- one F atom replacing one O atom in amorphous In-Zn oxide (In:Zn atomic ratio 1:5), at an O site originally bonded to Zn at 1.94 Å, In at 2.09 Å, In at 2.25 Å: HISS (remark: a learned potential made the glass; not checked against measurements; one site in one model; may include the glass's own relaxation; includes a lasting rearrangement of the glass) E_CBM - E(+1/−1) -0.97 eV
- Co on Se's site in free-standing monolayer 2H-MoSe2: r2SCAN+rVV10 (remark: such values missed their lab check) E(+1/0) - E_VBM 0.31 eV, E_CBM - E(+1/0) 1.26 eV, CTL (+1/0) w.r.t. vacuum -5.27 eV, E(0/−1) - E_VBM 1.43 eV, E_CBM - E(0/−1) 0.14 eV, CTL (0/-1) w.r.t. vacuum -4.15 eV